Formula	Space group	System	Functional	Result
Rb2AsCl5	I4mm, No. 107	-	PBEsol	lowest optical phonon at the zone centre (negative if imaginary) 35.71 cm⁻¹; mean electronic relative permittivity 3.032; long-wavelength refractive index (mean over directions) 1.741; birefringence (extraordinary less ordinary index) -0.163
Sc3HfTi2P6	C2/m, No. 12	-	PET-OMAD-S (machine-learned potential)	lowest optical phonon at the zone centre (negative if imaginary) 111.0 cm⁻¹
CuIn2AsSe2	I-4m2	+3% biaxial strain in the (001) plane, other dimensions held	r2SCAN	lowest optical phonon at the zone centre (negative if imaginary) 49.53 cm⁻¹
KLu2NbO6	R3, No. 146	-	HSE03+SOC	lowest optical phonon at the zone centre (negative if imaginary) 96.91 cm⁻¹